Calculated properties

Task: estimate the rev-vdW-DF2 result for the band of the bend of OH bonded to Si (mixed with the Si-O stretch of OH bonded to Si; one mode per cell) at the reacting site after the step O-HfBr3* + H2S → O-HfBr2(SH)* + HBr (earlier: HfBr4 binds at O-H and loses Br as HBr) on low-cristobalite SiO<sub>2</sub>(101) (single-silanol coverage: 4.9 nm⁻²) (cell area 1.6 nm²) (remark: not checked against measurements; the product may have lower forms).
Answer: infrared intensity (per cell, field normal to the surface) 23 km/mol

Q: What does rev-vdW-DF2 give for the band of the wag of NH2 bonded to Hf and Si (mixed with the twist of NH2 bonded to Hf and Si; the higher in wavenumber of 2 such; one mode per cell) at the reacting site before the step N-HfCl(NH2)2* + NH3 → N-Hf(NH2)3* + HCl (earlier: HfCl4 binds at N-H and loses Cl as HCl, then NH3 replaces the grafted group's Cl with NH2, releasing HCl (twice)) on β-Si3N4(0001) with 6.0 NH2 and 6.0 NH per nm² (1.5 nm² cell) (remark: not checked against measurements)?
A: The infrared intensity (per cell, field normal to the surface) is 17 km/mol.

Q: What does rev-vdW-DF2 give for the band of the antisymmetric Si-C stretch of CH3 bonded to Si (mixed with the rock of CH3 bonded to Si; 2 modes per cell) at the reacting site after the step O-H* + SiMe3(NMe2) → O-SiMe3* + HNMe2 on OH-terminated amorphous HfO<sub>2</sub> (6.7 OH nm⁻²) (cell area 1.2 nm²) (remark: not checked against measurements; one small patch, and a learned potential made the glass; the product may have lower forms)?
A: The infrared intensity (per cell, field normal to the surface) is 2.5 km/mol.

Task: estimate the r2SCAN+rVV10 result for the band of the N-H stretch of weakly hydrogen-bonded NH bonded to three Al (2 modes per cell) at the reacting site before the step N-H* + SiMe3(NMe2) → N-SiMe3* + HNMe2 on AlN(10-10), with one NH2 on each top Al and one H on each top N (0.9 nm² cell) (remark: not checked against measurements).
Answer: infrared intensity (per cell, field normal to the surface) 32 km/mol

Task: estimate the r2SCAN+rVV10 result for the band of the bend of SiH bonded to three Si (the higher in wavenumber of 2 such; one mode per cell) at the reacting site after the step Si2H6(g) → SiH3* + SiH3* (at two bonded surface atoms (bare Si and bare Ge)) on otherwise hydrogen-terminated Si(110) surface (cell area 1.3 nm²) (remark: not checked against measurements; the product may have lower forms).
Answer: infrared intensity (per cell, field normal to the surface) 0.0 km/mol

Task: estimate the rev-vdW-DF2 result for the band of the Al-O stretch of OH bonded to two Al and Ru (2 modes per cell) at the reacting site after the step O-H* + Ru(EtCp)2 → O-Ru(EtCp)* + EtCpH on hydroxylated α-Al<sub>2</sub>O<sub>3</sub>(0001) (15.3 bridging OH/nm²) (cell area 1.4 nm²) (remark: not checked against measurements; the product may have lower forms; less sure, as it couples to atoms that were held).
Answer: infrared intensity (per cell, field normal to the surface) 67 km/mol